Simulation summary

GW (G0W0 from PBE) run on GaIn2P2As (space group P3m1) finished: calculated minimum direct band gap = 1.254 eV
PBEsol run on anatase-type SnO₂, -4.5% biaxial strain in the (100) plane, other dimensions held finished: total (electronic + ionic) dielectric constant = 9 [observed: unstrained SnO2 (cassiterite, P42/mnm): static permittivity 14 (natural mineral, dielectric-liquid separation method)]